Relaxed structures from a DFT study of the etch step (*N)2(*NH)ZrF + HF(g) → (*N)2ZrF2···*NH2 (HF adding across the Zr-N back bond (to *NH); Zr in place of the reacting Si atom; the site also has a dative bond to *NH) on β-Si3N4(0001) with 6.0 NH2 and 6.0 NH per nm²

They can include metastable forms, forms that only their symmetry keeps from distorting, and reference structures, such as a clean host or a free molecule. Many lattices were held, and may come from another functional. Learned potentials proposed many of the starting structures, and made any amorphous part.

A slab (2 F, 44 H, 68 N, 44 Si and 1 Zr atoms), relaxed in r2SCAN+rVV10 with the first 60 atoms held:
159
Lattice="13.1581 0 0 -6.5791 11.3953 0 0 0 25" pbc="T T F"
H 10.907 0.976 6
H 6.859 1.361 6
H 1.971 1.461 6
H 4.328 4.775 6
H 0.28 5.159 6
H 8.55 5.26 6
H -2.251 8.573 6
H 6.859 8.958 6
H 1.971 9.058 6
H 4.546 1.866 6.36
H -0.657 2.727 6.36
H 9.269 3.005 6.359
H -2.033 5.664 6.36
H 5.922 6.525 6.36
H 2.689 6.803 6.359
H 4.546 9.463 6.36
H -0.657 10.323 6.36
H -3.89 10.602 6.359
N 8.772 0 7.197
Si 10.487 0.212 7.197
Si 7.731 1.379 7.197
Si 1.52 2.207 7.197
N -0.203 2.392 7.197
N 4.609 2.426 7.197
N 8.752 2.779 7.197
N 2.193 3.798 7.197
Si 3.908 4.011 7.197
Si 1.152 5.177 7.197
Si 8.099 6.006 7.197
N -1.97 6.225 7.197
N 6.376 6.191 7.197
N 2.173 6.577 7.197
N -4.386 7.597 7.197
Si -2.672 7.809 7.197
Si 7.731 8.975 7.197
Si 1.52 9.804 7.197
N -0.203 9.989 7.197
N 4.609 10.023 7.197
N -4.406 10.375 7.197
N 4.386 0 8.649
N 10.985 1.02 8.649
N 1.97 1.372 8.649
N 6.783 1.406 8.649
Si 5.059 1.591 8.649
Si -1.152 2.42 8.649
Si 9.251 3.586 8.649
N -2.193 3.799 8.649
N 4.406 4.818 8.649
N 0.203 5.205 8.649
N 8.549 5.171 8.649
Si -1.52 5.389 8.649
Si 5.427 6.218 8.649
Si 2.672 7.384 8.649
N 4.386 7.597 8.649
N -2.173 8.617 8.649
N 1.97 8.969 8.649
N 6.782 9.003 8.649
Si 5.059 9.188 8.649
Si -1.152 10.017 8.649
Si -3.908 11.183 8.649
N 8.767 0.022 10.131
Si 10.491 0.216 10.107
Si 7.728 1.411 10.113
Si 1.508 2.208 10.098
N -0.22 2.399 10.105
N 4.61 2.412 10.097
N 8.753 2.812 10.108
N 2.196 3.803 10.149
Si 3.914 4.003 10.114
Si 1.159 5.191 10.117
Si 8.083 5.994 10.105
N -1.948 6.21 10.102
N 6.36 6.192 10.095
N 2.179 6.598 10.101
N 8.772 7.577 10.135
Si -2.665 7.788 10.098
Si 7.74 8.958 10.087
Si 1.52 9.819 10.099
N -0.204 9.975 10.082
N 4.615 10.021 10.091
N -4.36 10.312 10.054
N 1.999 1.286 11.424
Si 5.043 1.557 11.542
Si 5.071 9.196 11.546
Si -1.139 9.976 11.534
Si -3.867 11.155 11.462
N 10.991 1.008 11.566
N 6.773 1.454 11.577
Si -1.14 2.408 11.592
Si 9.256 3.621 11.571
N 4.433 4.785 11.583
N 0.238 5.222 11.59
N 8.536 5.198 11.574
Si -1.485 5.388 11.571
Si 5.412 6.214 11.552
Si 2.665 7.431 11.551
N 4.389 7.609 11.623
N -2.175 8.597 11.552
N 1.966 9.007 11.558
N 6.805 9.055 11.558
N -2.164 11.351 11.592
N -2.182 3.805 11.662
N 4.345 2.333 12.93
N -2.032 6.265 12.938
N 6.435 6.29 12.916
N 2.171 6.59 12.948
N -0.158 9.997 12.923
N 4.572 10.059 12.938
Si 10.469 0.235 13.028
Si 7.725 1.382 13.03
N -0.167 2.37 13.004
N 8.745 2.752 12.956
Si 8.121 6.069 13.02
Si -2.665 7.843 13.028
Si 7.758 9.048 12.991
Si 1.532 9.819 13.043
N -4.401 10.455 12.954
Si 3.941 4.028 13.082
Si 1.169 5.202 13.073
N 8.764 0.014 13.16
N -4.386 7.674 13.193
Zr 1.804 1.91 13.37
N 2.264 3.926 13.356
H 9.51 2.681 13.631
H -2.423 5.634 13.638
H -3.63 10.362 13.622
H -0.501 3.089 13.655
H 2.882 6.669 13.672
H 5.96 6.757 13.687
H 4.317 9.406 13.676
H -0.578 10.563 13.654
H 4.799 1.953 13.763
N 6.717 1.393 14.443
H 5.634 4.97 14.431
N 8.663 5.246 14.433
N -2.226 8.744 14.434
N 10.87 1.105 14.458
H 8.41 4.273 14.538
N 4.708 4.575 14.51
N 0.133 5.157 14.451
N 1.843 9.053 14.545
N 6.802 9.198 14.492
H 6.364 10.12 14.507
H 11.825 1.375 14.639
H -0.548 5.891 14.579
H 1.585 8.075 14.592
H -1.243 8.878 14.631
H 6.446 2.291 14.829
H 5.748 8.386 14.784
F 4.863 7.795 14.974
H 2.723 9.177 15.026
H 7.031 0.788 15.192
F 1.98 1.11 15.166
H 4.166 5.101 15.18
H 10.372 0.835 15.295
H 0.597 4.918 15.318
H 8.584 5.752 15.305
H -2.721 8.469 15.272
H 7.452 9.17 15.276

A slab (1 F, 43 H, 68 N, 44 Si and 1 Zr atoms), relaxed in r2SCAN+rVV10 with the first 60 atoms held:
157
Lattice="13.1581 0 0 -6.5791 11.3953 0 0 0 25" pbc="T T F"
H 10.907 0.976 6
H 6.859 1.361 6
H 1.971 1.461 6
H 4.328 4.775 6
H 0.28 5.159 6
H 8.55 5.26 6
H -2.251 8.573 6
H 6.859 8.958 6
H 1.971 9.058 6
H 4.546 1.866 6.36
H -0.657 2.727 6.36
H 9.269 3.005 6.359
H -2.033 5.664 6.36
H 5.922 6.525 6.36
H 2.689 6.803 6.359
H 4.546 9.463 6.36
H -0.657 10.323 6.36
H -3.89 10.602 6.359
N 8.772 0 7.197
Si 10.487 0.212 7.197
Si 7.731 1.379 7.197
Si 1.52 2.207 7.197
N -0.203 2.392 7.197
N 4.609 2.426 7.197
N 8.752 2.779 7.197
N 2.193 3.798 7.197
Si 3.908 4.011 7.197
Si 1.152 5.177 7.197
Si 8.099 6.006 7.197
N -1.97 6.225 7.197
N 6.376 6.191 7.197
N 2.173 6.577 7.197
N -4.386 7.597 7.197
Si -2.672 7.809 7.197
Si 7.731 8.975 7.197
Si 1.52 9.804 7.197
N -0.203 9.989 7.197
N 4.609 10.023 7.197
N -4.406 10.375 7.197
N 4.386 0 8.649
N 10.985 1.02 8.649
N 1.97 1.372 8.649
N 6.783 1.406 8.649
Si 5.059 1.591 8.649
Si -1.152 2.42 8.649
Si 9.251 3.586 8.649
N -2.193 3.799 8.649
N 4.406 4.818 8.649
N 0.203 5.205 8.649
N 8.549 5.171 8.649
Si -1.52 5.389 8.649
Si 5.427 6.218 8.649
Si 2.672 7.384 8.649
N 4.386 7.597 8.649
N -2.173 8.617 8.649
N 1.97 8.969 8.649
N 6.782 9.003 8.649
Si 5.059 9.188 8.649
Si -1.152 10.017 8.649
Si -3.908 11.183 8.649
N 8.765 0.02 10.138
Si 10.491 0.214 10.107
Si 7.727 1.409 10.112
Si 1.51 2.207 10.098
N -0.219 2.397 10.107
N 4.611 2.413 10.099
N 8.753 2.808 10.106
N 2.197 3.803 10.145
Si 3.914 4.004 10.11
Si 1.159 5.19 10.114
Si 8.084 5.996 10.103
N -1.952 6.211 10.098
N 6.36 6.192 10.093
N 2.183 6.595 10.099
N 8.771 7.578 10.132
Si -2.668 7.791 10.097
Si 7.736 8.96 10.094
Si 1.518 9.817 10.096
N -0.205 9.982 10.085
N 4.612 10.018 10.091
N -4.357 10.312 10.057
N 2.012 1.288 11.42
Si 5.037 1.564 11.549
N -2.171 8.602 11.547
Si -1.139 9.98 11.54
Si -3.873 11.146 11.475
N 10.983 1.014 11.565
N 6.769 1.453 11.577
Si -1.14 2.408 11.595
Si 9.258 3.619 11.567
N 4.433 4.795 11.575
N 0.23 5.22 11.58
N 8.538 5.192 11.567
Si -1.492 5.391 11.567
Si 5.421 6.219 11.557
Si 2.67 7.419 11.553
N 4.392 7.61 11.639
N 1.964 8.995 11.551
N 6.804 9.058 11.558
Si 5.078 9.202 11.555
N -2.166 11.354 11.614
N -2.181 3.805 11.662
N 4.356 2.361 12.938
N -2.024 6.272 12.935
N 6.441 6.279 12.925
N 2.162 6.583 12.949
N -0.149 9.996 12.93
N 4.558 10.065 12.937
Si 10.466 0.24 13.026
Si 7.723 1.386 13.023
N -0.177 2.359 13.015
N 8.748 2.75 12.953
Si 8.133 6.072 13.009
Si -2.671 7.847 13.02
Si 7.724 9.043 13.03
Si 1.546 9.812 13.019
N -4.433 10.467 12.969
Si 3.919 4.053 13.059
Si 1.154 5.195 13.059
N 8.753 0.014 13.179
N -4.381 7.676 13.171
N 2.244 3.91 13.317
Zr 1.799 1.895 13.364
H 9.515 2.672 13.624
H -2.425 5.643 13.632
H 2.919 6.553 13.631
H 6.1 6.967 13.598
H 4.17 9.426 13.632
H -0.567 10.582 13.646
H -0.508 3.086 13.657
H -3.673 10.382 13.65
H 4.777 1.954 13.774
N 6.711 1.412 14.441
N 4.562 4.818 14.447
N 0.125 5.138 14.444
N 8.693 5.247 14.42
N -2.227 8.754 14.423
N 2.1 9.007 14.442
N 6.728 8.955 14.437
N 10.855 1.125 14.455
H 8.439 4.275 14.528
H 5.521 5.128 14.498
H 11.821 1.362 14.631
H -0.555 5.872 14.58
H 1.787 8.063 14.616
H -1.244 8.868 14.623
H 6.078 9.718 14.576
H 6.458 2.329 14.792
H 7.059 0.857 15.213
F 2.198 1.213 15.175
H 10.382 0.812 15.292
H 4.146 4.597 15.34
H 0.594 4.89 15.305
H 8.614 5.759 15.288
H -2.744 8.513 15.258
H 7.254 8.783 15.285
H 2.109 9.566 15.284
